DFT results

Compound & Case & Functional & Remark & Result \\
\hline
1.3×10²¹ cm⁻³ Mg-doped SiC (polytype 4H, P63mc, C-site dopant fraction 2.78%) & periodic array of neutral dopants, site beside 4 Si (quasi-cubic), at the undoped r2SCAN lattice, site symmetry 1, no spin-orbit coupling & DFT-r2SCAN & not checked against measurements; another form is close in energy, and other methods may prefer it & valence-band velocity renormalisation factor relative to the pristine band, unfolded, at one hole per dopant 0.93; spectral weight retained by the unfolded valence band at the level one hole per dopant would reach 84 %; atom-projected Mg fraction of the valence band at EF for a hole density equal to the dopant density 0.2 %; share of the band on the replaced atom before doping, valence band, at the level that one hole per dopant would reach 2.0 % \\
InAlP2 (P-4m2) with 1.56% of the P sites occupied by Se (3.4×10²⁰ cm⁻³) & long-range-ordered alloy, regularly spaced neutral dopants, constrained to the pristine r2SCAN cell, no SO coupling & TASK on r²SCAN geometries & not checked against measurements & doped-to-undoped band velocity ratio at the Fermi surface, corrected for supercell band folding 1; retained spectral weight (unfolded band, Fermi surface) 92 %; Se band character at EF 1.5 %; percentage contribution of the replaced atom to the undoped band at the Fermi level 0.7 % \\
HfS2 (P-3m1) with 5.56% of the S sites occupied by Br (1.7×10²¹ cm⁻³) & layered bulk, periodic dopants (q = 0), undoped r2SCAN+rVV10 cell, w/o SOC & r²SCAN on r²SCAN+rVV10 geometries & not checked against measurements & doped-to-undoped band velocity ratio at the Fermi surface, corrected for supercell band folding 0.95; retained spectral weight (unfolded band, Fermi surface) 96 %; Br band character at EF 0.7 %; percentage contribution of the replaced atom to the undoped band at the Fermi level 1.4 % \\